Calculated properties

We ran RPBE//rev-vdW-DF2 on the reaction hfac* → CF3C(O)CC(CF3)O* + H* on Cu(111) (hfac: hexafluoroacetylacetonate) (remark: not checked against measurements) and found that its reaction energy E_rxn, non-interacting separate adsorbates is 0.62 eV. When the reaction cyclo[CH2CHCHCHCHCH]* → C6H6* + H* on Si-terminated C54-TiSi2(111) is calculated with harmonic transition-state theory on optB88-vdW//rev-vdW-DF2 (remark: the same calculation in rev-vdW-DF2 missed its lab check on barriers), the base-10 logarithm of the forward reaction rate constant in s⁻¹ at 200 °C is 9.3, the base-10 logarithm of the forward reaction rate constant in s⁻¹ at 300 °C is 10.1, the base-10 logarithm of the forward reaction rate constant in s⁻¹ at 400 °C is 10.6 and the 300 °C reverse rate constant per site at unit coverages, log10(k/s⁻¹) is 2.6. We ran r2SCAN meta-GGA on an O atom (bonded to 1 In and 2 Ga; to 1 In and 3 Ga without the defect; 3.32 Å from the defect) at an O vacancy (charge +2; the missing O was bonded to 2 Ga and 1 Zn; nearest metals Ga at 1.8 Å, Zn at 2.0 Å, Ga at 2.1 Å, Ga at 3.3 Å and Ga at 3.7 Å) in low-density non-crystalline InGaZnO4 (mass density 5.53 g/cm³) (remark: not checked against measurements; a learned potential made the glass; without the cell's charged background, about 0.2 eV higher per unit of positive charge; with the core hole its sign may differ) and found that its initial-state O 1s core-level shift (CLS) from the mean O binding energy in the defect-free film is 0.34 eV and its ΔE_B(O 1s, initial state) with respect to the same site in the defect-free cell is -0.06 eV. When the reaction triazole → C2H2N3* + H* (by N-H scission; triazole = 1,2,4-triazole) on non-crystalline Al2O3 with 7.2 surface OH groups per square nanometer (1.11 nm² supercell) is calculated with optB88-vdW//r²SCAN+rVV10 (remark: r2SCAN+rVV10 missed its lab check on barriers; includes a surface proton's move; one patch of a glass that a learned potential made; other bonds change too; the slab has a lower form), the activation barrier relative to the adsorbed state is 0.85 eV. When SiHF(SiH3)2 + H2O → HF + SiH(OH)(SiH3)2 (in water) (1 M undissociated species in pure water, implicit solvent only) is calculated with ωB97M-V/SMD//B3LYP-D4 (remark: checked against only a few measurements; the continuum hydrates HF too weakly), the Gibbs free energy of reaction at 25 °C is 32.0 kJ mol⁻¹ and the electronic reaction energy ΔE is 40.6 kJ mol⁻¹. We ran ωB97M-V/SMD//B3LYP-D4 with no outer waters on the aqueous [CoCl3(OH)(H2O)2]⁻ ion (oct., spin mult. 1) (remark: a closed shell was kept, though an open one is lower) and found that its IAO-derived charge on the cobalt atom is 1.28 e, its mean IAO partial charge on the Cl ligands is -0.65 e, its average IAO charge per water ligand is 0.14 e, its intrinsic atomic orbital (IAO) charge of the hydroxo ligand is -0.61 e and its IAO partial charge of the most positively charged hydrogen atom is 0.431 e. When wurtzite AlN with 33.3% Sc on the cation sublattice, the Sc atoms filling neighboring basal planes in turn (mechanically free, Al32Sc16N48 cell, homogeneous polarity inversion along the layered hexagonal pathway) is calculated with HSE06 on r²SCAN+rVV10 geometries, the calculated bandgap (at the transition state) is 3.72 eV. We ran rev-vdW-DF2//r²SCAN+rVV10 on Pt(MeCp)Me3 adsorbed on chlorinated monoclinic HfO2(-111), with 2.3 terminal Cl and 6.9 bridging Cl per nm² (intact molecule, surface coverage 0.76 nm^-2) (remark: not checked against measurements) and found that its E_ads (negative for stable adsorption) is -0.53 eV. When the reaction [C2H2N3]* + Hf(NMe2)4 → NMe2* + [C2H2N3]Hf(NMe2)3 (Hf(NMe2)4 = tetrakis(dimethylamido)hafnium) at a full inhibitor layer of 1,2,4-triazole (bound by triazole + NH2* → C2H2N3* + NH3; 3.4 per nm²) on a-Si3N4 slab terminated by NH2 (4.3 nm⁻²) and NH (4.3 nm⁻²) (A = 1.16 nm², P = 10 Pa) is calculated with transition-state theory on ωB97M-V//r²SCAN+rVV10 (remark: not checked against measurements; its edge-sharing tetrahedra may be unusually reactive; one patch of a glass that a learned potential made; the slab has a lower form; with estimated vibrations), the log10(r_net / s⁻¹) per site at 150 °C, competing reactions neglected is -10.7, the log10(r_net / s⁻¹) per site at 250 °C, competing reactions neglected is -9.9 and the log10(r_net / s⁻¹) per site at 350 °C, competing reactions neglected is -9.4. We ran B2GP-PLYP-D3(BJ)//ωB97X-D3(BJ) on the gas-phase dissociative ionization e⁻ + nPrSH → C2H5 + CH2SH⁺ + 2 e⁻ (parent molecule: 1-propanethiol) (remark: not checked against measurements) and found that its minimum energy thermochemically required for the reaction at 0 K is 10.92 eV. When the reaction [Bi(H2O)8]³⁺ + C4H4O6²⁻ ⇌ [Bi(C4H4O6)(H2O)5]⁺ + 3 H2O in aqueous solution (ligand, in any protonation state: L-tartrate) is calculated with PBE0-D3(BJ)/SMD//B3LYP-D4 with 12 explicit outer waters (remark: the same calculation in ωB97M-V/SMD missed its lab check; the method's mean absolute error on like measurements is 2.2 log units), the log K for binding at 25 °C is 10.6. We ran r²SCAN+rVV10 on the reaction Si-CH3 + NH3 → Si-NH2 + CH4 of one molecule with one Si-CH3 bond in amorphous carbon-doped silicon oxide (SiCOH) with a methyl/Si molar ratio of one third (represented by Si30C10O55H30) (at one 1.84 Å bond picked for a low transition state, with the attacked Si bonded to 3 O and 1 C, and the leaving C to 3 H and 1 Si at angles of 107°, 113° and 114° to the bond, before the molecule comes) (remark: the glass is a bond-switching model) and found that its QTAIM charge of the attacked Si center is 3.15 e and its Bader charge of the leaving carbon is -0.79 e. We ran RPBE on GaN [P6_3mc] (hexagonal wurtzite, tensile loading parallel to [10-11], cell otherwise free to deform) (remark: not checked against measurements) and found that its engineering strain corresponding to the ideal tensile strength is 16.4 %. We ran r2SCAN meta-GGA on L21 Ni2ScAl (remark: not checked against measurements) and found that its Ni p contribution to the projected density of states at the Fermi level is 3 % and its Ni d-state weight in the summed PDOS at E_F is 51 %. We ran r²SCAN+rVV10 on a free-standing (010) film of 5 cation layers cut from antipolar orthorhombic (Pbca) ZrO2 (indexed on a 10.1 × 5.3 × 5.1 Å cell, bare) (remark: not checked against measurements) and found that its surface stress f along the 5.08 Å cell axis (f > 0 for tension) is -2.18 N/m, its surface stress σ_s perpendicular to the 5.08 Å cell vector (negative if compressive) is -4.24 N/m and its absolute value of the shear surface stress τ_xy with x parallel to the 5.08 Å lattice vector is 0.00 N/m. When gaseous TiOBr2 (name: dibromooxotitanium) is calculated with ωB97M-V without VV10//ωB97X-D3(BJ), the permanent dipole moment (PDM) is 0.54 D. We ran GGA-PBEsol on perovskite-type YAlO3 (cell and ions fully relaxed at 0 GPa, Pnma) (remark: not checked against measurements) and found that its lowest zone-center optical phonon frequency of the 20-atom cell without LO-TO splitting is 128 cm^-1 and its max. optical phonon freq. at Γ (20-atom cell, no NAC) is 716 cm^-1. We ran PBEsol ΔSCF on r²SCAN+rVV10 geometries on a Ta atom (in Cl4Ta; bonded to 4 Cl, and to 2 O of the surface) of reacted TaCl5 (split into Cl4Ta (on Mo and O) and Cl (on Mo)) on Mo(110), with half a layer of O in threefold hollows (2×1) (coverage 0.89 per nm²) (remark: not checked against measurements; other products may be lower; less sure for a transition metal in a compound) and found that its ΔBE(Ta 4f7/2) vs. Ta bonded to 5 Cl in gas-phase TaCl5, after adding the work function Φ of the adsorbate-free surface is -3.25 eV. We ran transition-state theory on ωB97M(2)//PBE0-D3(BJ) with Lindemann falloff on the gas-phase reaction Al(C2H5)Br2 → AlHBr2 + C2H4 (remark: the same calculation in ωB97M-V missed its lab check on main-group rates) and found that its log10 of the pressure-dependent rate constant in s⁻¹ at 300 °C and 100 Pa of N2 is -2.1. We ran ωB97M-V/SMD//B3LYP-D4 on the aqueous cleavage of the Si-N bond of Si(CH3)(OH)2-NHSiH3 (a cluster model of SiCN) by HF with H3O⁺ (3 further explicit waters, etchant at 1 mol/L, its parts already together, associative path) (remark: this method missed its lab check) and found that its electronic energy of the reactant complex relative to the isolated reactants is -63.6 kJ mol⁻¹, its ΔE_el(separated reactants → TS1, Si–F formation + 2 H transfers) is -48.0 kJ mol⁻¹, its electronic energy of INT1 (adduct) relative to the isolated reactants is -96.2 kJ mol⁻¹, its TS2 electronic energy (H transfer, vs. free reactants) is -78.5 kJ mol⁻¹, its electronic energy of the second reaction intermediate (adduct) measured from the reactants at infinite separation is -79.1 kJ mol⁻¹ and its ΔE‡_elec (separated reactants → TS3, Si–N bond rupture with H transfer) is -60.6 kJ mol⁻¹. We ran ωB97M-V/C-PCM//B3LYP-D4 on the aqueous cleavage of the In-O bond of [In(OH)3-OSi(OH)3]⁻ (a cluster model of a silicate of In) by water (hydrolysis in pure H₂O, 3 explicit waters in addition to the reactants) (remark: this method missed its lab check; the metal has fewer neighbors than in many solids, so may react far more easily than its film; the metal may hold too few waters; ωB97M-V's barriers on metals are below measured ones; forms with a further bridge, which can be much lower, were left out) and found that its ΔG‡(25 °C, largest rise from reactants or any earlier minimum) is 21.9 kJ mol⁻¹ and its log10 of the Eyring rate constant per bond (s⁻¹) in pure water at 25 °C is 9.0. When the gas-phase dissociative electron attachment e⁻ + As(OEt)2 → As(OEt) + OEt⁻ is calculated with PBE0-D3(BJ)//ωB97X-D3(BJ) (remark: not checked against measurements), the minimum energy thermochemically required for the reaction at 0 K is 1.39 eV. We ran RPBE on rescaled r²SCAN geometries on a free-standing (110) nanofilm (thickness 1.05 nm) of RhAl [Pm-3m] (5 layers of atoms, upper face decorated with ordered oxygen adatoms at an areal density of 8 nm⁻²) (remark: not checked against measurements) and found that its [E(slab + n O) − E(slab) − (n/2) E(O2)]/n without ZPE is -2.70 eV. When the splitting of an AlBr adsorbate into aluminum and bromine adatoms on the Al3Ta(110) face terminated by its aluminum layer is calculated with RPBE//rev-vdW-DF2 (remark: the saddle is mainly another motion than the bond's breaking), the saddle-point energy with respect to the gaseous reactant is -1.13 eV.